Compound	System	Method	Remark	Energy of the transition state less that on the clean surface, both relative to the gas [eV]
loss of one F atom from adsorbed MoOF4 to the Mo(110) surface, leaving MoOF3* and F*, at a zinc precoverage of 14.3 atoms per nm²	surface cell area 1.12 nm²	rev-vdW-DF2	this method missed its lab check on clean surfaces' barriers; DFT didn't follow the whole path; it binds differently on the clean surface	2.91
decomposition of adsorbed Ru(acac)3 to adsorbed Ru(acac)2 and adsorbed acetylacetonate on the ruthenium (10-15) surface precovered with 10.6 boron atoms per square nanometer	1.69 nm² cell, acac: acetylacetonate	r²SCAN+rVV10//rev-vdW-DF2	the same calculation in rev-vdW-DF2 missed its lab check on clean surfaces' barriers; the surface itself rearranges; the search may have missed a lower arrangement of the layer; the clean surface was searched harder than the layer; DFT didn't follow the whole path; it binds differently on the clean surface	2.83
N2H4(ads) → NH2NH(ads) + H(ads) on acetylacetonate-covered Rh(211) (1.7 ligands/nm²)	1.78 nm² cell, acac: acetylacetonate	rev-vdW-DF2	this method missed its lab check on clean surfaces' barriers; the clean surface's cell may differ in width	0.08
splitting of surface-bound AlCl3 into adsorbed AlCl2 and one chlorine adatom on the aluminum-terminated (110) face of Al3Ti precovered with 6.4 iodine atoms per square nanometer	surface cell area 1.4 nm²	r²SCAN+rVV10//rev-vdW-DF2	the same calculation in rev-vdW-DF2 missed its lab check on clean surfaces' barriers; the layer has a lower arrangement that the search missed; the saddle has no imaginary mode on a rigid slab; getting through the layer probably has a higher barrier; the saddle is mainly another motion than the bond's breaking; it binds differently on the clean surface	2.50
reaction Ni(acac)2* → Ni(acac)* + acac* on Ni/Si-terminated NiSi(111) precovered with 2.6 Si per nm²	1.54 nm² cell, acac: acetylacetonate	rev-vdW-DF2	this method missed its lab check on clean surfaces' barriers; DFT didn't follow the whole path; it binds differently on the clean surface; the clean surface's value is doubtful	0.78
dissociation of adsorbed CH3OH into adsorbed CH3O and H on Ir(211) with 1.6 preadsorbed Cp ligands per nm²	surface cell area 1.82 nm²	RPBE//rev-vdW-DF2	the clean surface's cell may differ in width	0.11
reaction Ni(iPr-amd)2* → Ni(iPr-amd)* + iPr-amd* on Al/Ni-terminated NiAl(110) precovered with 1.8 CH3CH(CH2)CH3 per nm²	1.64 nm² cell, iPr-amd: N,N'-diisopropylacetamidinate	RPBE//rev-vdW-DF2	the barrier may be far too high, as the path may not begin at the reactant's lowest pose; the surface itself rearranges; the layer rearranges into a higher form than its reference, and a lower one may exist; the clean surface was searched harder than the layer; it binds differently on the clean surface	2.50
reaction Co(tmeda)Cl2* → Co(CH3N(CH2)CH2CH2N(CH3)CH3)Cl2* + H* on Co/Si-terminated CoSi(100) precovered with 3.8 I per nm²	1.56 nm² cell, tmeda: tetramethylethylenediamine	rev-vdW-DF2	this method missed its lab check on clean surfaces' barriers; the search may have missed a lower arrangement of the layer; the clean surface was searched harder than the layer; it binds differently on the clean surface	1.29
SiH3N(CH3)2(ads) → SiH2N(CH3)2(ads) + H(ads) on TiSi2(111) (C54 phase, Si termination, Si precoverage 8.8 nm⁻²)	surface cell area 1.36 nm²	rev-vdW-DF2	this method missed its lab check on clean surfaces' barriers; it binds differently on the clean surface	0.80